r2SCAN meta-GGA run on TlKO (C2/m, #12) finished: average net Bader charge per K atom = 0.80 e, average net Bader charge per Tl atom = 0.45 e, average net Bader charge per O atom = -1.25 e
r2SCAN meta-GGA run on Ga2Ti6N (I4/mmm, #139) finished: average net Bader charge per Ti atom = 0.88 e, average net Bader charge per Ga atom = -1.66 e, average net Bader charge per N atom = -2.00 e
r2SCAN+rVV10 run on URaS3 (Pnma, #62) finished: average net Bader charge per Ra atom = 1.57 e, average net Bader charge per U atom = 2.12 e, average net Bader charge per S atom = -1.23 e
r2SCAN+rVV10 run on Ba2MgAu3Bi4 (P-4m2) finished: average net Bader charge per Ba atom = 1.33 e, average net Bader charge per Mg atom = 1.51 e, average net Bader charge per Au atom = -0.82 e, average net Bader charge per Bi atom = -0.43 e
r2SCAN meta-GGA run on SnGaSr2S5 (Cmc2_1, #36) finished: average net Bader charge per Sr atom = 1.55 e, average net Bader charge per Ga atom = 1.28 e, average net Bader charge per Sn atom = 1.33 e, average net Bader charge per S atom = -1.14 e
r2SCAN+rVV10 run on C8H9N3S (P2_1, #4) finished: average net Bader charge per C atom = 0.15 e, average net Bader charge per H atom = 0.17 e, average net Bader charge per N atom = -0.99 e, average net Bader charge per S atom = 0.21 e
r2SCAN meta-GGA run on W5V4 (C2/m, #12) finished: average net Bader charge per V atom = 0.73 e, average net Bader charge per W atom = -0.58 e
r2SCAN+rVV10 run on C2H4LiNaO5 (P-1, #2) finished: average net Bader charge per Na atom = 0.89 e, average net Bader charge per Li atom = 0.90 e, average net Bader charge per H atom = 0.34 e, average net Bader charge per C atom = 1.73 e, average net Bader charge per O atom = -1.32 e
r2SCAN meta-GGA run on VGaSr2O6 (Fm-3m, #225) finished: average net Bader charge per Sr atom = 1.63 e, average net Bader charge per Ga atom = 2.03 e, average net Bader charge per V atom = 2.37 e, average net Bader charge per O atom = -1.28 e
r2SCAN meta-GGA run on Sn7Ir3 (Im-3m, #229) finished: average net Bader charge per Ir atom = -1.29 e, average net Bader charge per Sn atom = 0.55 e
r2SCAN meta-GGA run on Y4PS3 (Cmmm) finished: average net Bader charge per Y atom = 1.77 e, average net Bader charge per P atom = -2.11 e, average net Bader charge per S atom = -1.65 e
r2SCAN+U+rVV10 run on VMn3I8 (R-3m, #166) finished: average net Bader charge per Mn atom = 1.21 e, average net Bader charge per V atom = 1.23 e, average net Bader charge per I atom = -0.61 e
r2SCAN meta-GGA run on Ru2Al3 (I4/mmm) finished: average net Bader charge per Ru atom = -2.87 e, average net Bader charge per Al atom = 1.91 e
r2SCAN meta-GGA run on Sc5Ge2Bi (I4/mcm, #140) finished: average net Bader charge per Sc atom = 1.32 e, average net Bader charge per Ge atom = -2.11 e, average net Bader charge per Bi atom = -2.08 e
r2SCAN meta-GGA run on Mg3Pd12Al (P4/mmm) finished: average net Bader charge per Mg atom = 1.62 e, average net Bader charge per Pd atom = -0.55 e, average net Bader charge per Al atom = 1.78 e
r2SCAN meta-GGA run on Li3NpN3 (Pm-3m) finished: average net Bader charge per Li atom = 0.87 e, average net Bader charge per Np atom = 2.31 e, average net Bader charge per N atom = -1.64 e